First-principles data

| crystal | space group | method | remark | energy of mixing from CsK3Se6 and CsK3S6 in the Cm structure [meV/atom] |
|---|---|---|---|---|
| ordered Cs0.5K1.5Se2.5S0.5 | P1 | HSE06 | doubtful: it includes the strain energy of another functional's geometry | 3.170 |
| ordered Cs0.5K1.5SeS2 | Cm | HSE06 | doubtful: it includes the strain energy of another functional's geometry | 8.288 |